DFT results

the gas-phase reaction LaCl2(OH) → LaCl2 + OH was studied in a collision-limit estimate on PBE0-D3(BJ) (remark: not checked against measurements), where its log10 of the upper limit to the high-pressure-limit rate constant (s⁻¹) at 200 °C equals -40.8, its log10 of the upper limit to the high-pressure-limit rate constant (s⁻¹) at 300 °C equals -30.7 and its log10 of the upper limit to the high-pressure-limit rate constant (s⁻¹) at 400 °C equals -23.6. Within a collision-limit estimate on CCSD(T)//PBE0-D3(BJ), the gas-phase reaction NbCl4(OtBu) → NbCl4 + OtBu (remark: not checked against measurements) is found to have a log10 of the upper limit to the high-pressure-limit rate constant (s⁻¹) at 200 °C of -18.8, a log10 of the upper limit to the high-pressure-limit rate constant (s⁻¹) at 300 °C of -12.1 and a log10 of the upper limit to the high-pressure-limit rate constant (s⁻¹) at 400 °C of -7.4. Within a collision-limit estimate on ωB97M(2)//PBE0-D3(BJ), the gas-phase reaction NbF4I → NbF4 + I (remark: not checked against measurements) is found to have a log10 of the upper limit to the high-pressure-limit rate constant (s⁻¹) at 200 °C of -6.4, a log10 of the upper limit to the high-pressure-limit rate constant (s⁻¹) at 300 °C of -2.3 and a log10 of the upper limit to the high-pressure-limit rate constant (s⁻¹) at 400 °C of 0.5. Within a collision-limit estimate on CCSD(T)//PBE0-D3(BJ), the gas-phase reaction BCl2(iPr-amd) → BCl2 + iPr-amd (iPr-amd: N,N'-diisopropylacetamidinato) (remark: not checked against measurements) is found to have a log10 of the upper limit to the high-pressure-limit rate constant (s⁻¹) at 200 °C of -37.2, a log10 of the upper limit to the high-pressure-limit rate constant (s⁻¹) at 300 °C of -27.1 and a log10 of the upper limit to the high-pressure-limit rate constant (s⁻¹) at 400 °C of -20.0. the gas-phase reaction TiEtCl3 → TiCl3 + Et was studied in a collision-limit estimate on PBE0-D3(BJ) (remark: not checked against measurements), where its log10 of the upper limit to the high-pressure-limit rate constant (s⁻¹) at 200 °C equals -2.8, its log10 of the upper limit to the high-pressure-limit rate constant (s⁻¹) at 300 °C equals 1.0 and its log10 of the upper limit to the high-pressure-limit rate constant (s⁻¹) at 400 °C equals 3.7. the gas-phase reaction SbMe2(OiPr) → SbMe2 + OiPr was studied in a collision-limit estimate on ωB97M(2)//PBE0-D3(BJ) (remark: not checked against measurements), where its log10 of the upper limit to the high-pressure-limit rate constant (s⁻¹) at 200 °C equals -14.7, its log10 of the upper limit to the high-pressure-limit rate constant (s⁻¹) at 300 °C equals -8.7 and its log10 of the upper limit to the high-pressure-limit rate constant (s⁻¹) at 400 °C equals -4.6. the gas-phase reaction AlMe2(O2CH) → AlMe2 + O2CH was studied in a collision-limit estimate on ωB97M(2)//PBE0-D3(BJ) (remark: not checked against measurements), where its log10 of the upper limit to the high-pressure-limit rate constant (s⁻¹) at 200 °C equals -45.2, its log10 of the upper limit to the high-pressure-limit rate constant (s⁻¹) at 300 °C equals -33.9 and its log10 of the upper limit to the high-pressure-limit rate constant (s⁻¹) at 400 °C equals -26.0. the gas-phase reaction Pt(dmae)2 → Pt(dmae) + dmae (dmae: 2-dimethylaminoethoxo) was studied in a collision-limit estimate on ωB97M-V//PBE0-D3(BJ) (remark: not checked against measurements; unsure, as CCSD(T) disagrees), where its log10 of the upper limit to the high-pressure-limit rate constant (s⁻¹) at 200 °C equals -33.5, its log10 of the upper limit to the high-pressure-limit rate constant (s⁻¹) at 300 °C equals -23.7 and its log10 of the upper limit to the high-pressure-limit rate constant (s⁻¹) at 400 °C equals -16.7.